the 180° domain wall on (10-10) in wurtzite Al0.833Mg0.083Zr0.083N, the zigzag inversion boundary IDB*, one random arrangement of 216 sites by HSE06 on r2SCAN+rVV10 geometries (remark: not checked against measurements) => EDW 198 mJ/m²
cassiterite (SnO₂), manganese-on-tin substitution, Δμi = 0 for all elements, relative to the elemental phases by rev-vdW-DF2 with HSE06 band edges (remark: not checked against measurements) => E_form (EF at midgap) 0.05 eV, preferred defect charge q with the electron chemical potential at mid-gap 0.00 e